Calculated properties

clean Ru(0001) surface, reaction AlH3(NMe3) → AlH2(NMe3)* + H* (AlH3(NMe3) = trihydrido(trimethylamine)aluminium) at a full inhibitor layer of (dimethylamino)trimethylsilane (bound by SiMe3(NMe2) → SiC5H14N* + ½ H2; 1.9 per nm²), less one molecule per cell,, 1.57 nm² periodic slab model by r²SCAN+rVV10 (remark: an unconfirmed saddle) → Bader charge of the reacting Ru atom at the transition state -0.48 e, Bader charge of the reacting Al atom at the transition state 2.19 e, Bader charge of the reacting H atom at the transition state -0.27 e